We ran r2SCAN on orthorhombic ZrMoGe (zirconium molybdenum germanide) [Pnma] and found that its centroid of the Zr-projected phonon DOS is 175 cm^-1, its centroid of the Mo-projected phonon DOS is 189 cm^-1 and its centroid of the Ge-projected phonon DOS is 208 cm^-1. We ran r2SCAN on polar lithium osmate (at T = 600 K) and found that its heat-carrier mean free path (median) is 22 nm, its median v$_g$ of heat-carrying phonons is 3.4 km/s and its median relaxation time τ of the heat carriers is 7.1 ps. When SeS2 [P1] is calculated with r2SCAN+rVV10 and r2SCAN (remark: signs depend on the cell's orientation), the e$_{11}$ component of the piezoelectric stress tensor is 0.03 C m⁻², the e$_{12}$ component of the piezoelectric stress tensor is 0.08 C m⁻², the e$_{13}$ component of the piezoelectric stress tensor is 0.02 C m⁻², the e$_{14}$ component of the piezoelectric stress tensor is -0.02 C m⁻², the e$_{15}$ component of the piezoelectric stress tensor is 0.00 C m⁻² and the e$_{16}$ component of the piezoelectric stress tensor is 0.03 C m⁻². We ran r2SCAN with spin–orbit coupling on free carriers (electrons) in rhombohedral MgTiN$_2$ (magnesium titanium nitride) [R-3m] (remark: The undoped crystal's own electrons and holes change the coefficient by 10 μV/K or more up to 10¹⁸ per cm³ at 600 K and up to 10¹⁹ at 900 K, and the second set's often at heavier doping and lower temperature too. Those values hang on the gap, and on giving electrons and holes the same relaxation time. r2SCAN usually makes a gap too narrow. HSE06 gives these bands a gap of 1.27 eV) and found that its thermopower S with 1e+18 carriers/cm³ at 600 K is -570 uV/K, its thermopower S with 1e+19 carriers/cm³ at 600 K is -421 uV/K, its thermopower S with 1e+20 carriers/cm³ at 600 K is -230 uV/K and its thermopower S with 1e+21 carriers/cm³ at 600 K is -82 uV/K. When free holes in monoclinic AsSeS [C2/m] is calculated with HSE06 with spin–orbit coupling, the thermopower S with 1e+18 carriers/cm³ at 900 K is 37 uV/K, the thermopower S with 1e+19 carriers/cm³ at 900 K is 480 uV/K, the thermopower S with 1e+20 carriers/cm³ at 900 K is 361 uV/K and the thermopower S with 1e+21 carriers/cm³ at 900 K is 173 uV/K. When free holes in monoclinic Sr$_3$Ta$_2$O$_8$ (strontium tantalum oxide) [C2/c] is calculated with HSE06 with spin–orbit coupling (remark: The holes are so heavy that they may hop rather than move in bands, which the calculation assumes), the max. power factor/τ (T = 300 K) is 6.9 ×10¹⁰ W/(m K² s), the max. power factor/τ (T = 600 K) is 7.4 ×10¹⁰ W/(m K² s) and the max. power factor/τ (T = 900 K) is 7.6 ×10¹⁰ W/(m K² s). We ran r2SCAN+rVV10 on monoclinic zinc azide [P2$_1$/c] (remark: without LO-TO splitting) and found that its highest Γ-point phonon frequency is 2278 cm^-1. When holes in SmCuSn [P63mc] is calculated with r2SCAN with spin–orbit coupling (remark: The undoped crystal's own electrons and holes change the coefficient by 10 μV/K or more up to 10²⁰ per cm³ at 300 K, up to 10²⁰ at 600 K and up to 10²¹ at 900 K, and the second set's often at heavier doping and lower temperature too. Those values, of which some even have their sign reversed, hang on the overlap, and on giving electrons and holes the same relaxation time. r2SCAN can close a real gap. In the DFT code and without spin-orbit coupling, HSE06 gives these bands no gap), the max. power factor/τ (T = 300 K) is 0.084 ×10¹⁰ W/(m K² s), the max. power factor/τ (T = 600 K) is 1.2 ×10¹⁰ W/(m K² s) and the max. power factor/τ (T = 900 K) is 2.8 ×10¹⁰ W/(m K² s). When monoclinic CdZn$_2$S$_3$ (cadmium zinc sulfide) [Cc] (at T = 600 K) is calculated with r2SCAN, the phonon frequency at 50% of cumulative κ$_{lat}$ (grain size 100 nm) is 46 cm^-1 and the phonon frequency at 90% of cumulative κ$_{lat}$ (grain size 100 nm) is 125 cm^-1. We ran r2SCAN on TiW [Amm2] and found that its vibrational contribution to the free energy at 50 K is 32 meV per atom, its vibrational contribution to the free energy at 100 K is 29 meV per atom, its vibrational contribution to the free energy at 200 K is 12 meV per atom, its vibrational contribution to the free energy at 298 K is -16 meV per atom, its vibrational contribution to the free energy at 600 K is -144 meV per atom and its vibrational contribution to the free energy at 1000 K is -374 meV per atom. We ran HSE06 with spin–orbit coupling on holes in Y2MgF8 [C2/m] (remark: The holes are so heavy that they may hop rather than move in bands, which the calculation assumes) and found that its thermopower S with 1e+18 carriers/cm³ at 900 K is 871 uV/K, its thermopower S with 1e+19 carriers/cm³ at 900 K is 672 uV/K, its thermopower S with 1e+20 carriers/cm³ at 900 K is 474 uV/K and its thermopower S with 1e+21 carriers/cm³ at 900 K is 274 uV/K. When monoclinic Ca$_4$HoO$_{10}$B$_3$ [Cm] (at T = 300 K) is calculated with r2SCAN, the phonon frequency at 50% of cumulative κ$_{lat}$ (grain size 100 nm) is 87 cm^-1 and the phonon frequency at 90% of cumulative κ$_{lat}$ (grain size 100 nm) is 295 cm^-1.